First-principles data

We ran DFT (r2SCAN) on an O atom (bonded to 1 In and 3 Zn; 3.37 Å from the defect) at interstitial H (charge -1; as H on metal; nearest metals Zn at 1.7 Å, In at 1.9 Å, Ga at 2.9 Å, Zn at 3.4 Å and Zn at 3.5 Å) in a-InGaZnO (In:Ga:Zn = 1:1:2) (remark: not checked against measurements; a learned potential made the glass; usually not the lowest form at this charge; without the cell's charged background, about 0.2 eV higher per unit of positive charge; with the core hole its sign may differ) and found that its O 1s BE shift (initial state only) vs. mean O BE of the defect-free film is 0.15 eV and its initial-state O 1s core-level binding energy shift relative to the same atom in the defect-free structure is 0.00 eV. When an O atom (bonded to 3 In and 1 Ga; 2.76 Å from the defect) at interstitial H (charge -1; as a hydroxyl; nearest metals In at 2.7 Å, In at 2.7 Å, In at 2.7 Å, Ga at 2.8 Å and In at 3.2 Å) in amorphous In-Ga-O with In:Ga = 3:1 is calculated with DFT (r2SCAN) (remark: not checked against measurements; a learned potential made the glass; metals trap two of the electrons, and in HSE06 such forms are almost never as stable as charge +1; includes a lasting rearrangement of the glass; without the cell's charged background, about 0.2 eV higher per unit of positive charge; with the core hole its sign may differ), the O 1s BE shift (initial state only) vs. mean O BE of the defect-free film is 0.75 eV and the initial-state O 1s core-level binding energy shift relative to the same atom in the defect-free structure is 0.43 eV. When an O atom (bonded to 1 In and 2 Zn; to 1 In and 3 Zn without the defect; 1.64 Å from the defect) at interstitial H (charge +1; as a hydroxyl; nearest metals Zn at 2.4 Å, Zn at 2.4 Å, Zn at 2.5 Å, Zn at 2.7 Å and Zn at 2.8 Å) in a-InGaZnO (In:Ga:Zn = 1:1:4) is calculated with DFT (r2SCAN) (remark: not checked against measurements; a learned potential made the glass; without the cell's charged background, about 0.2 eV higher per unit of positive charge; with the core hole its sign may differ), the O 1s BE shift (initial state only) vs. mean O BE of the defect-free film is -0.24 eV and the initial-state O 1s core-level binding energy shift relative to the same atom in the defect-free structure is 0.05 eV. We ran DFT (r2SCAN) on an O atom (bonded to 2 In and 2 Zn; 3.59 Å from the defect) at an O vacancy (charge +2; the missing O was bonded to 2 In and 2 Zn; nearest metals Zn at 2.0 Å, Zn at 2.4 Å, In at 2.4 Å, In at 2.7 Å and Zn at 3.0 Å) in amorphous In-Ga-Zn oxide (In:Ga:Zn = 5:1:6) (remark: not checked against measurements; a learned potential made the glass; without the cell's charged background, about 0.2 eV higher per unit of positive charge; with the core hole its sign may differ) and found that its O 1s BE shift (initial state only) vs. mean O BE of the defect-free film is 0.13 eV and its initial-state O 1s core-level binding energy shift relative to the same atom in the defect-free structure is 0.26 eV. When an O atom (bonded to 1 In, 1 Ga and 1 Zn; to 1 In, 1 Ga and 2 Zn without the defect; 1.64 Å from the defect) at interstitial H (charge -1; as a hydroxyl; nearest metals Zn at 2.2 Å, Zn at 2.4 Å, In at 2.8 Å, Ga at 2.9 Å and Zn at 3.1 Å) in amorphous form of InGaZnO4 is calculated with DFT (r2SCAN) (remark: not checked against measurements; a learned potential made the glass; metals trap two of the electrons, and in HSE06 such forms are almost never as stable as charge +1; includes a lasting rearrangement of the glass; without the cell's charged background, about 0.2 eV higher per unit of positive charge; with the core hole its sign may differ), the O 1s BE shift (initial state only) vs. mean O BE of the defect-free film is 0.17 eV and the initial-state O 1s core-level binding energy shift relative to the same atom in the defect-free structure is 0.38 eV. We ran DFT (r2SCAN) on an O atom (bonded to 4 In; 2.70 Å from the defect) at an O vacancy (charge 0; the missing O was bonded to 1 In and 3 Zn; nearest metals In at 1.3 Å, Zn at 1.7 Å, Zn at 2.4 Å, Zn at 2.6 Å and Zn at 3.5 Å) in amorphous In-Zn-O with In:Zn = 1:2 (remark: not checked against measurements; a learned potential made the glass; with the core hole its sign may differ) and found that its O 1s BE shift (initial state only) vs. mean O BE of the defect-free film is 0.35 eV and its initial-state O 1s core-level binding energy shift relative to the same atom in the defect-free structure is 0.20 eV. We ran DFT (r2SCAN) on an O atom (bonded to 1 In and 2 Ga; 3.99 Å from the defect) at an O vacancy (charge 0; the missing O was bonded to 3 In; nearest metals In at 1.8 Å, In at 2.0 Å, In at 2.0 Å, Ga at 3.2 Å and In at 3.6 Å) in amorphous In-Ga oxide (In:Ga = 1:1) (remark: not checked against measurements; a learned potential made the glass; with the core hole its sign may differ) and found that its O 1s BE shift (initial state only) vs. mean O BE of the defect-free film is -0.27 eV and its initial-state O 1s core-level binding energy shift relative to the same atom in the defect-free structure is -0.10 eV. We ran DFT (r2SCAN) on an O atom (bonded to 2 In and 2 Zn; 3.36 Å from the defect) at interstitial H (charge +1; as a hydroxyl; nearest metals Zn at 2.4 Å, In at 2.7 Å, In at 2.7 Å, Zn at 2.8 Å and In at 2.9 Å) in amorphous In-Zn-O with In:Zn = 2:1 (remark: not checked against measurements; a learned potential made the glass; includes a lasting rearrangement of the glass; without the cell's charged background, about 0.2 eV higher per unit of positive charge; with the core hole its sign may differ) and found that its O 1s BE shift (initial state only) vs. mean O BE of the defect-free film is 0.23 eV and its initial-state O 1s core-level binding energy shift relative to the same atom in the defect-free structure is -0.09 eV. When an O atom (bonded to 2 Ga and 1 Zn; 3.06 Å from the defect) at an O vacancy holding one H (charge -1; as H on metal; the missing O was bonded to 1 In, 2 Ga and 1 Zn; nearest metals Zn at 1.5 Å, Ga at 1.8 Å, Ga at 2.1 Å, Zn at 2.6 Å and In at 3.6 Å) in a-InGaZnO (In:Ga:Zn = 2:3:1) is calculated with DFT (r2SCAN) (remark: not checked against measurements; a learned potential made the glass; metals trap two of the electrons, and in HSE06 such forms are almost never as stable as charge +1; without the cell's charged background, about 0.2 eV higher per unit of positive charge; with the core hole its sign may differ), the O 1s BE shift (initial state only) vs. mean O BE of the defect-free film is -0.33 eV and the initial-state O 1s core-level binding energy shift relative to the same atom in the defect-free structure is 0.09 eV. When an O atom (bonded to 1 In, 1 Ga and 2 Zn; 3.83 Å from the defect) at interstitial H (charge -1; as H on metal; nearest metals In at 1.8 Å, Zn at 1.9 Å, Ga at 2.7 Å, In at 2.9 Å and In at 3.3 Å) in a-InGaZnO (In:Ga:Zn = 3:1:1) is calculated with DFT (r2SCAN) (remark: not checked against measurements; a learned potential made the glass; usually not the lowest form at this charge; without the cell's charged background, about 0.2 eV higher per unit of positive charge; with the core hole its sign may differ), the O 1s BE shift (initial state only) vs. mean O BE of the defect-free film is 0.36 eV and the initial-state O 1s core-level binding energy shift relative to the same atom in the defect-free structure is -0.11 eV. We ran DFT (r2SCAN) on an O atom (bonded to 1 In, 1 Ga and 1 Zn; 3.61 Å from the defect) at an O vacancy (charge 0; the missing O was bonded to 2 In and 1 Ga; nearest metals Ga at 1.6 Å, In at 1.8 Å, In at 1.9 Å, In at 3.1 Å and Ga at 3.3 Å) in amorphous In-Ga-Zn oxide (In:Ga:Zn = 4:2:3) (remark: not checked against measurements; a learned potential made the glass; with the core hole its sign may differ) and found that its O 1s BE shift (initial state only) vs. mean O BE of the defect-free film is -0.39 eV and its initial-state O 1s core-level binding energy shift relative to the same atom in the defect-free structure is -0.09 eV. When an O atom (bonded to 2 Ga and 1 Zn; 2.83 Å from the defect) at an O vacancy holding one H (charge +1; as H on metal; the missing O was bonded to 2 Ga and 1 Zn; nearest metals Ga at 1.9 Å, Ga at 2.0 Å, Ga at 3.2 Å, Ga at 3.3 Å and Zn at 3.5 Å) in amorphous Ga-Zn oxide (Ga:Zn = 5:1) is calculated with DFT (r2SCAN) (remark: not checked against measurements; a learned potential made the glass; without the cell's charged background, about 0.2 eV higher per unit of positive charge; with the core hole its sign may differ), the O 1s BE shift (initial state only) vs. mean O BE of the defect-free film is -0.31 eV and the initial-state O 1s core-level binding energy shift relative to the same atom in the defect-free structure is 0.14 eV.